Calculated properties

With DFT-PBE, we obtain for GeSi5C5Sn (R3) (remark: without LO-TO splitting) a highest zone-center phonon of 772 cm⁻¹.
With SevenNet-l3i5 (machine-learned potential), we obtain for ordered In0.625Sc0.375N (P-42m) a formation energy of -0.57 eV per atom.